| Crystal | Space group | Case | Functional | Remark | Principal ¹⁴N hyperfine value (smallest in size) [MHz] | Principal ¹⁴N hyperfine value (middle in size) [MHz] | Principal ¹⁴N hyperfine value (largest in size) [MHz] | Core-polarization part of the isotropic ¹⁴N hyperfine coupling [MHz] |
|---|---|---|---|---|---|---|---|---|
| wurtzite GaN | P63mc | Cd on Ga's site next to F on N's site, charge 0, spin 1/2, about C1 symmetry, nucleus: N with 4 Ga at 1.95 to 1.96 Å, 1.96 Å from the atom with the most spin | HSE06 | this charge is never the stable one | 10.6 | 10.6 | 14.9 | -1.10 |
| β-Si3N4 | P63/m | B on Si's site next to Ti on Si's site, charge 0, spin 1/2, about Cs symmetry, nucleus: N with 3 Si at 1.74 to 1.75 Å, 2.82 Å from the atom with the most spin, mean of 2 alike | HSE06 | - | 1.16 | 1.19 | 15.3 | -4.55 |
| 2H-AlN | - | gold incorporated on the aluminum sublattice (Au_{Al}), charge 0, spin 1, about C1 symmetry, nucleus: N with 3 Al at 1.83 to 1.88 Å and 1 Au at 2.12 Å, 2.12 Å from the atom with the most spin | HSE06 | - | 0.69 | -1.26 | 13.1 | -5.24 |
| BN | F-43m, no. 216 | vacancy–carbon complex (V_{B}–C_{B}), charge +1, spin 3/2, about Cs symmetry, nucleus: N with 3 B at 1.52 to 1.53 Å, 2.81 Å from the atom with the most spin, mean of 2 alike | HSE06 | - | 5.08 | 5.15 | 39.9 | -11.7 |
| MgO | Fm-3m | N on O's site next to N on O's site, charge +3, spin 1/2, about C2v symmetry, nucleus: N with 1 N at 1.19 Å and 4 Mg at 1.98 to 2.51 Å, part of the defect, 1.19 Å from the atom with the most spin | HSE06 | - | -17.4 | -18.7 | 57.8 | -24.1 |